Simulation summary

Crystal & Symmetry & System & Method & Average nearest-neighbor distance around Hf (CN = 14) [Å] \\
\hline
HfVNi2Ge2 & Pmm2 & 1 + 1 superlattice & r²SCAN & 2.842 \\